Formula & Space group & System & Functional & Remark & Integrated p spin density inside the atomic PAW sphere [electrons] \\
\hline
HfO2 & Pca21 & C on O's site next to a vacancy of O, charge -1, spin 1/2, on the O site with 3 Hf at a mean 2.10 Å and the O site with 4 Hf at a mean 2.18 Å, about C1 symmetry, nucleus: O with 3 Hf at 2.06 to 2.16 Å, 2.09 Å from the atom with the most spin & hybrid DFT (HSE06) & this charge is never the stable one; the electron may be partly the host's own & 0.011 \\
β-Si3N4 & P63/m & Ge on N's site, charge 0, spin 1/2, on the N site with 3 Si at a mean 1.73 Å, about C3h symmetry, nucleus: N with 3 Si at 1.76 Å, 2.84 Å from the atom with the most spin, mean of 2 alike & hybrid DFT (HSE06) & this charge is never the stable one & 0.058 \\
α-quartz SiO$_2$ & P3$_2$21, #154 & interstitial C, charge +1, spin 1/2, about C1 symmetry, nucleus: O with 2 Si at 1.58 to 1.64 Å, 3.03 Å from the atom with the most spin & hybrid DFT (HSE06) & a lower, rearranged state exists & 0.018 \\
α-Al2O3 & R-3c & N on O's site next to a vacancy of O, charge +2, spin 1/2, about C1 symmetry, nucleus: O with 4 Al at 1.86 to 2.03 Å, 2.5 Å from the atom with the most spin & hybrid DFT (HSE06) & - & 0.022 \\